compound & symmetry & functional & energy of formation [eV per atom] \\
\hline
NaVW$_{2}$O$_{8}$ & P1 & r²SCAN+U & -2.21 \\
LaPdCu & Pnma & r2SCAN & -0.56 \\